r2SCAN predicts that the (110) surface of Si2CGe (#42) (8.1 Å thin film) has a specific surface energy of 1.26 J m-2. PBEsol predicts that the (010) surface of Fe5NiAl6 (#65) (18.1 Å thin film) has a specific surface energy of 2.34 J m-2. HLE17 predicts that Ti_Al in Sr3Al2P4 (#15) (25% Ti doping) has a calculated widest band gap in the vicinity of the Fermi level of 0.802 eV and a calculated energy separation between the highest filled and lowest empty states of 0.516 eV. HSE06 predicts that Ce_Sr (4-fold site) in strontium hafnate (#63) (1 out of 8) (remark: doubtful: it includes the strain energy of another functional's geometry) has a substitution energy of 0.60 eV. MS-PBEl gives the (010) surface of ordered HfZr0.5Ti0.5N (#38) (15.0 Å thin film) a calculated band-gap energy of 0.00 eV. PBEsol predicts that InAl5As5Sb (#8) has a calculated widest band gap in the vicinity of the Fermi level of 0.826 eV and a calculated energy separation between the highest filled and lowest empty states of 0.826 eV. PBEsol gives RhPd2Cu5 (I4/mmm) a compression modulus of 190 GPa. PBEsol gives Al_La^0 in LaPtAlSi2 (#107) (45-atom host supercell) a near-Fermi-level density of states (DOS, window half-width ≈ 0.4 eV) of 0.353 states/eV per atom. HSE06 predicts that Cs2PbF2Cl2 (#139) has an average volume per atom of 30.7 Å³/atom. r2SCAN gives the (100) surface of CaGa4 (I4/mmm) (6.5 Å film) a near-Fermi-level density of states (DOS, window half-width ≈ 0.2 eV) of 0.479 states/eV per atom. GAM gives the (100) surface of K2CaBr4 (C2/m) (18.3 Å film) a calculated smallest direct gap of 4.028 eV. r²SCAN+rVV10 gives Mn_Ni (site 1 of 2) in cesium nickel trifluoride (#160) (1 out of 6) a total spin magnetic moment of the cell of 7 μB and a largest atomic spin magnetic moment of 4.385 μB.